First-principles data

The initial uptake of bis(cyclopentadienyl)cobalt with no inhibitor on Cu(111) (clean) vs. a-SiO2 (4.1 OH nm⁻²) (precursor pressure at the surface 10 Pa) was studied in transition-state theory on r²SCAN+rVV10 (no better than guessing on published processes) (remark: this method missed its lab check on sticking probabilities; first steps on ideal surfaces, not a film's selectivity; one patch of a glass that a learned potential made; the slab has a lower form; this approach missed its lab check on selectivity; uptake on Cu(111) may be too high), where its log10 of the uptake rate on Cu(111) over that on SiO2 (150 °C) equals 2.5, its log10 of the uptake rate on Cu(111) over that on SiO2 (250 °C) equals 1.6 and its log10 of the uptake rate on Cu(111) over that on SiO2 (350 °C) equals 1.2.